Calculated properties

O10SSeSn2 in C2 | HSE06 | energy relative to the composition-weighted average of SnSO5 and SnSeO5 in their C2/c forms: 5.810 meV per atom